DFT results

## interstitial H near the interface of SiO2 on the polar faces of GaN, 5.0 Å into the GaN from interface 1, the Ga face, (0001), of GaN against SiO2, bonded to 1 N at charge +1, bonded to 3 Ga at charge -1
HISS results
remark: one site in one model; the same calculation in HSE06 missed its lab check
transition level above valence band of GaN (+1/-1): 3.32 eV

## gas-phase reaction AsMeCl2 → AsCl2 + Me
a collision-limit estimate on r2SCAN-D4//PBE0-D3(BJ) results
remark: not checked against measurements
log10 of an upper bound on the high-pressure rate constant in s⁻¹ (200 °C): -8.5
log10 of an upper bound on the high-pressure rate constant in s⁻¹ (300 °C): -3.8
log10 of an upper bound on the high-pressure rate constant in s⁻¹ (400 °C): -0.6